Simulation summary

compound	symmetry	method	result
Ca₄P	Pm3̄m, cubic	r²SCAN+rVV10	ε″ (interband, 0.5 eV) 29; ε″ (interband, 0.75 eV) 28; ε″ (interband, 1 eV) 22; ε″ (interband, 1.25 eV) 16; ε″ (interband, 1.5 eV) 13; ε″ (interband, 2 eV) 5.7
Ce₂RhIr	P2₁/m, monoclinic	DFT (r2SCAN)	ε″ (interband, 0.5 eV) 45; ε″ (interband, 0.75 eV) 34; ε″ (interband, 1 eV) 34; ε″ (interband, 1.25 eV) 36; ε″ (interband, 1.5 eV) 31; ε″ (interband, 2 eV) 28
Ti₄Sn₂N	I4/mmm, tetragonal	DFT (r2SCAN)	ε″ (interband, 0.5 eV) 50; ε″ (interband, 0.75 eV) 40; ε″ (interband, 1 eV) 37; ε″ (interband, 1.25 eV) 23; ε″ (interband, 1.5 eV) 18; ε″ (interband, 2 eV) 16
Ag2SnAsS4	P1	DFT (r2SCAN)	ε″ (interband, 0.5 eV) 18; ε″ (interband, 0.75 eV) 11; ε″ (interband, 1 eV) 5.9; ε″ (interband, 1.25 eV) 4.5; ε″ (interband, 1.5 eV) 4.0; ε″ (interband, 2 eV) 5.6
Mg₂Ag₃Zn₄	C2/m, monoclinic	DFT (r2SCAN)	ε″ (interband, 3 eV) 7.7; ε″ (interband, 5 eV) 2.0
Ca₅Zn₄	C2/m, monoclinic	DFT (r2SCAN)	ε″ (interband, 0.5 eV) 87; ε″ (interband, 0.75 eV) 44; ε″ (interband, 1 eV) 32; ε″ (interband, 1.25 eV) 24; ε″ (interband, 1.5 eV) 14; ε″ (interband, 2 eV) 5.6
VMoN₂	P6₃/mmc, hexagonal	DFT (r2SCAN)	ε″ (interband, 3 eV) 14; ε″ (interband, 5 eV) 10
Au6Ga2Al	C2/m	DFT (r2SCAN)	ε″ (interband, 0.5 eV) 64; ε″ (interband, 0.75 eV) 62; ε″ (interband, 1 eV) 52; ε″ (interband, 1.25 eV) 42; ε″ (interband, 1.5 eV) 32; ε″ (interband, 2 eV) 17
BaCa₂Ga₄	Immm, orthorhombic	DFT (r2SCAN)	ε″ (interband, 3 eV) 9.4; ε″ (interband, 5 eV) 6.8
Ni₂IrAu	P4/mmm, tetragonal	DFT (r2SCAN)	ε″ (interband, 3 eV) 13; ε″ (interband, 5 eV) 5.3
RhPtSb	F4̄3m, cubic	DFT (r2SCAN)	ε″ (interband, 3 eV) 14; ε″ (interband, 5 eV) 6.6
YZrIr₄	F4̄3m, cubic	DFT (r2SCAN)	ε″ (interband, 0.5 eV) 62; ε″ (interband, 0.75 eV) 66; ε″ (interband, 1 eV) 61; ε″ (interband, 1.25 eV) 41; ε″ (interband, 1.5 eV) 37; ε″ (interband, 2 eV) 46
Sr₃Zn₁₁	Immm, orthorhombic	DFT (r2SCAN)	ε″ (interband, 3 eV) 8.9; ε″ (interband, 5 eV) 3.8
Ca₂Au₃Ga₄	Cmce, orthorhombic	DFT (r2SCAN)	ε″ (interband, 0.5 eV) 137; ε″ (interband, 0.75 eV) 72; ε″ (interband, 1 eV) 47; ε″ (interband, 1.25 eV) 38; ε″ (interband, 1.5 eV) 27; ε″ (interband, 2 eV) 16
Hf8C4N	R-3m	DFT (r2SCAN)	ε″ (interband, 3 eV) 9.6; ε″ (interband, 5 eV) 7.3
Sr2RhAg2	C2/m	DFT (r2SCAN)	ε″ (interband, 0.5 eV) 41; ε″ (interband, 0.75 eV) 31; ε″ (interband, 1 eV) 24; ε″ (interband, 1.25 eV) 17; ε″ (interband, 1.5 eV) 16; ε″ (interband, 2 eV) 13